Simulation summary

## zinc(II) selenide (ZnSe) (F-43m), substitutional Mg on the Zn site at the (111) intrinsic stacking fault, q = 0
DFT (r2SCAN) results
Bader charge on Mg at the site closest to the fault plane: 1.65 e
d_min(Mg–X) at the site nearest the fault plane, X = any neighboring atom: 2.544 Å
Bader charge of Mg far from the fault: 1.64 e
distance between Mg and its closest neighboring atom, far from the fault: 2.54 Å
relaxation volume far from the fault: 6.8 Å³